DFT results

DFT-r2SCAN run on PtAgCuAl (Pmmm), -0.8% uniaxial strain along [010] finished: lattice constant a = 3.585 Å, lattice constant b = 3.867 Å, lattice constant c = 4.155 Å, density = 11.34 g/cm³, mean distance to the nearest neighbour = 2.637 Å, shortest distance from Pt to its first shell of neighbours = 2.637 Å
PET-OMAD-S (machine-learned potential) run on ordered Sc₀.₅Al₀.₅N (R3̄m) finished: elastic constant C44 = 129.4 GPa
DFT-PBE run on TaNb₂AsP₂ (Cm), +2% uniaxial strain along [100], other dimensions held finished: energy relative to the unstrained cell = 4.990 meV/atom, uniaxial stress, positive in tension = 4.968 GPa
HSE06@PBE run on ordered Sb₂S₀.₅Se₂.₅, 2D sheet finished: calculated smallest direct gap = 1.196 eV
DFT-PBEsol run on wurtzite manganese mononitride, +2% biaxial strain in the (0001) plane, other dimensions held finished: mean distance to the nearest neighbour = 1.854 Å, shortest distance from Mn to its first shell of neighbours = 1.854 Å, longest distance from Mn to its first shell of neighbours = 1.866 Å
DFT (LDA) run on GeSi₂N₄ (Cc) finished: mean electron mass = 0.61 electron masses
PBE+D3(BJ) run on CuCl2 (P4/mmm) finished: density = 2.980 g/cm³, mean distance to the nearest neighbour = 2.247 Å, lattice constant a = 4.494 Å, lattice constant c = 3.711 Å, mean distance from the Cl site to its 2 nearest neighbours = 2.247 Å [expt.: CuCl2 (C2/m): density = 3.386 g/cm³ (anhydrous)]
DFT-PBEsol run on ordered W₀.₅Mo₀.₅N (P3̄m1), -4.5% uniaxial strain along [1-100] finished: density of states within about 0.2 eV of the Fermi level = 0.467 states/eV per atom, mean Fermi velocity = 7.022 10⁵ m/s
DFT-PBE run on AgGaSSe, 2D sheet, on the lattice of InGaSSe finished: density of states within about 0.2 eV of the Fermi level = 0.739 states/eV per atom
DFT (LDA) run on Ag₅CuBi₂ (Pm) finished: density of states within about 0.2 eV of the Fermi level = 0.328 states/eV per atom
DFT-PBE run on δ′-dititanium nitride (I4₁/amd), -2% biaxial strain in the (100) plane finished: density of states within about 0.2 eV of the Fermi level = 0.440 states/eV per atom
r2SCAN+rVV10 run on LaLuAl₂O₆ (P4/mmm) (remark: doubtful) finished: hole mass (harmonic mean over directions) = 0.864 m_e
PET-MAD-S 1.6 (machine-learned potential) run on Hf2SeSH4 (P4/mmm) finished: energy of formation = -0.4 eV per atom
MS2 run on In₂O (indium suboxide) (Pn3̄m) finished: volume = 21 Å³ per atom
rigid-ion Morse (force field) run on ordered Mg₀.₄Zn₀.₆O (Imm2), -1% biaxial strain in the (001) plane finished: energy relative to the unstrained cell = 0.553 meV/atom, mean in-plane stress, positive in tension = -0.771 GPa
PBE+U run on Pb₂FeGe₂O₇ (P4̄2₁m) finished: lattice constant a = 8.468 Å, lattice constant c = 5.449 Å